crystal; case; theory; mean length of the N atom's bonds to the host (in the top atomic layer, without that site's H) [Å]
4H-SiC(0001) surface covered with H atoms; neutral N atom on Si's site, slab area 0.98 nm² per cell; r2SCAN+rVV10; 1.59